Computed values

surface reaction Ru(C2H4)Cl(CO)3_ads → RuCl(CO)3_ads + C2H4_ads over Ru(0001) by harmonic transition-state theory on RPBE//rev-vdW-DF2 (remark: a ligand is bound by another atom than usual; only an estimate, as no saddle converged) → base-10 logarithm of the forward reaction rate constant in s⁻¹ at 200 °C 7.9, base-10 logarithm of the forward reaction rate constant in s⁻¹ at 300 °C 9.1, base-10 logarithm of the forward reaction rate constant in s⁻¹ at 400 °C 9.9